Computed values

AuAl2 (space group Fm-3m), vacancy-mediated migration of Ca, Al-site substitutional–vacancy pair, vacancy also on the Al site by PBEsol on r²SCAN geometries (remark: not checked against measurements; activation energies built on it missed their lab check) -> migration energy for three-dimensional diffusion 1.20 eV, highest transition-state energy among the impurity hops, referenced to the ground-state impurity–vacancy complex 1.20 eV
CoSi2 (space group Fm-3m), Cd hopping between interstitial positions by r²SCAN (remark: not checked against measurements) -> migration energy for three-dimensional diffusion 2.82 eV, highest saddle-point energy along the Cd diffusion path relative to bulk Cd 6.16 eV
MoC (space group P-6m2), Ir hopping between interstitial positions by RPBE on r²SCAN geometries (remark: not checked against measurements) -> in-plane migration barrier, (001) plane 1.03 eV, upper bound on the 3D migration barrier 3.02 eV, highest saddle-point energy along the Ir diffusion path relative to bulk Ir 10.27 eV, energy of the true interstitial relative to the lowest-energy configuration, in which it occupies a host site 0.47 eV, activation energy for migration as a true interstitial, with no stop on a host atom's site 4.36 eV
Os (space group P6_3/mmc), vacancy-mediated migration of In, Os-site substitutional–vacancy pair, vacancy also on the Os site by RPBE on r²SCAN geometries (remark: not checked against measurements) -> in-plane migration barrier, (001) plane 3.09 eV, upper bound on the 3D migration barrier 3.26 eV, highest transition-state energy among the impurity hops, referenced to the ground-state impurity–vacancy complex 1.05 eV, impurity–vacancy binding energy (positive if attractive) 0.75 eV
C-type Y2O3, diffusion of Y-site Zr via Y vacancies, path: the lowest for long-range travel, charge -2 by GGA-PBEsol (remark: not checked against measurements) -> E_m 3.28 eV
Hf (space group P6_3/mmc), Ir hopping between interstitial positions by r²SCAN (remark: not checked against measurements; a lower path may be missing; activation energies built on it missed their lab check) -> migration energy for three-dimensional diffusion 0.16 eV
diffusion of the pair of substitutional Mg and a vacancy on Si sites in bulk C11b WSi2 by RPBE (remark: not checked against measurements) -> migration energy barrier 0.78 eV
Mo3Si (space group Pm-3n), vacancy-mediated migration of Fe, Mo-site substitutional–vacancy pair, vacancy also on the Mo site by PBEsol on r²SCAN geometries (remark: not checked against measurements; an upper bound; activation energies built on it missed their lab check) -> migration energy for three-dimensional diffusion 2.31 eV, highest transition-state energy among the impurity hops, referenced to the ground-state impurity–vacancy complex 1.75 eV
zinc blende GaP (space group F-43m), Mn hopping between interstitial positions, path: the lowest for long-range travel, charge +2 by HSE (remark: not checked against measurements) -> E_m 0.96 eV, activation volume for migration (positive when the barrier increases with pressure) 3.3 Å^3, ∂E_m/∂ε_biax in the (001) plane, tensile strain positive -21 meV/%, smallest signed change in migration barrier per unit tensile strain over all orientations, uniaxial stress along [110] -24 meV/%, maximum strain derivative of the migration barrier over orientations, uniaxial stress along [110] (tensile strain positive) 4 meV/%
NbAl3 (space group I4/mmm), vacancy-mediated migration of Re, Re substituting for Al together with an Al vacancy as the initial state, whose lowest-energy solute-vacancy complex places Re on an Nb site by r²SCAN (remark: not checked against measurements; an upper bound; activation energies built on it missed their lab check) -> in-plane migration barrier, (001) plane 1.75 eV, upper bound on the 3D migration barrier 2.13 eV, highest transition-state energy among the impurity hops, referenced to the ground-state impurity–vacancy complex 1.57 eV
MoP (space group P-6m2), Au migration by the vacancy mechanism, on P's site, paired with a vacancy of P by optB86b-vdW on r²SCAN geometries (remark: not checked against measurements; activation energies built on it missed their lab check) -> in-plane migration barrier, (001) plane 1.74 eV, upper bound on the 3D migration barrier 4.10 eV, highest transition-state energy among the impurity hops, referenced to the ground-state impurity–vacancy complex 1.69 eV
TiC (space group Fm-3m), Ir migration by the vacancy mechanism, on C's site, paired with a vacancy of C by RPBE on r²SCAN geometries (remark: not checked against measurements; activation energies built on it missed their lab check) -> migration energy for three-dimensional diffusion 2.32 eV, highest transition-state energy among the impurity hops, referenced to the ground-state impurity–vacancy complex 2.32 eV
Pd2Si (space group P-62m), Nb migration by the interstitial mechanism by PBEsol on r²SCAN geometries (remark: not checked against measurements; a lower, disordered structure isn't counted) -> energy barrier for migration parallel to [001] 2.52 eV, migration energy for three-dimensional diffusion 3.44 eV, highest saddle-point energy along the Nb diffusion path relative to bulk Nb 4.02 eV
HfC (space group Fm-3m), Ti hopping between interstitial positions by RPBE on r²SCAN geometries (remark: not checked against measurements) -> migration energy for three-dimensional diffusion 1.73 eV, highest saddle-point energy along the Ti diffusion path relative to bulk Ti 8.77 eV
Ti2CN (space group I4_1/amd), Ni hopping between interstitial positions, atomically ordered alloy by r²SCAN (remark: not checked against measurements) -> energy barrier for migration parallel to [100] 1.35 eV, migration energy for three-dimensional diffusion 1.53 eV, highest saddle-point energy along the Ni diffusion path relative to bulk Ni 6.59 eV
IrAl (space group Pm-3m), vacancy-mediated migration of Y, Ir-site substitutional–vacancy pair, vacancy also on the Ir site by RPBE on r²SCAN geometries (remark: not checked against measurements; an upper bound; activation energies built on it missed their lab check) -> migration energy for three-dimensional diffusion 3.74 eV, highest transition-state energy among the impurity hops, referenced to the ground-state impurity–vacancy complex 1.36 eV
zinc blende CdTe, B hopping between interstitial positions, path: the lowest for long-range travel, charge +3 by DD-r²SCAN (remark: not checked against measurements) -> E_m 1.13 eV, activation volume for migration (positive when the barrier increases with pressure) -20.1 Å^3, rate of change of the diffusion barrier with equibiaxial tensile strain in the (001) plane, lowest value over orientations 26 meV/%, strain derivative of the migration barrier for biaxial strain in the (001) plane (tensile positive), maximum over orientations 39 meV/%, smallest signed change in migration barrier per unit tensile strain over all orientations, uniaxial stress along [110] -13 meV/%, maximum strain derivative of the migration barrier over orientations, uniaxial stress along [110] (tensile strain positive) 39 meV/%
OsAl (space group Pm-3m), Ag migration by the vacancy mechanism, on Os's site, paired with a vacancy of Os by r²SCAN (remark: not checked against measurements; an upper bound; activation energies built on it missed their lab check) -> migration energy for three-dimensional diffusion 3.10 eV, highest transition-state energy among the impurity hops, referenced to the ground-state impurity–vacancy complex 1.84 eV
ScAl (space group Pm-3m), vacancy-mediated migration of Re, Re substituting for Sc together with an Sc vacancy as the initial state, whose lowest-energy solute-vacancy complex places Re on an Al site by optB86b-vdW on r²SCAN geometries (remark: not checked against measurements; activation energies built on it missed their lab check) -> migration energy for three-dimensional diffusion 2.09 eV, highest transition-state energy among the impurity hops, referenced to the ground-state impurity–vacancy complex 2.14 eV
Ni2Al3 (space group P-3m1), Co migration by the vacancy mechanism, on Al's site, paired with a vacancy of Al by r²SCAN (remark: not checked against measurements; an upper bound; activation energies built on it missed their lab check) -> in-plane migration barrier, (001) plane 1.08 eV, upper bound on the 3D migration barrier 1.12 eV, highest transition-state energy among the impurity hops, referenced to the ground-state impurity–vacancy complex 1.07 eV
MoSi2 (space group I4/mmm), vacancy-mediated migration of In, Si-site substitutional–vacancy pair, vacancy also on the Si site by PBEsol on r²SCAN geometries (remark: not checked against measurements; activation energies built on it missed their lab check) -> in-plane migration barrier, (001) plane 0.84 eV, upper bound on the 3D migration barrier 1.69 eV, highest transition-state energy among the impurity hops, referenced to the ground-state impurity–vacancy complex 0.43 eV
wurtzite BeO (space group P6_3mc), diffusion of Be-site Zn via Be vacancies, path: the lowest for long-range travel within one plane, charge -2 by GGA-PBEsol (remark: not checked against measurements) -> E_m 1.59 eV
migration of the ruthenium self-interstitial along the Σ3 (112) symmetric grain boundary ([1-10] tilt axis) in CsCl-type RuAl by RPBE (remark: not checked against measurements; the defect's lowest form includes an antisite, and might come apart) -> barrier height for diffusive migration along [1-10] 0.41 eV, barrier height for diffusive migration along [11-1] 0.91 eV, lowest-direction migration energy relative to bulk 0.34 eV, migration barrier in the easiest direction minus the bulk's, plus the segregation energy -0.64 eV
diffusion of the O self-interstitial along the (111) twin boundary in monoclinic HfO2, charge state of the defect: -2 by DD-PBE0 (remark: the same calculation in r2SCAN missed its lab check; no finite-size charge correction; the two grains differ in potential) -> barrier height for diffusive migration along [1-10] 1.78 eV, E_m (in-plane, ⊥ [1-10]) 1.92 eV, lowest-direction migration energy relative to bulk 1.54 eV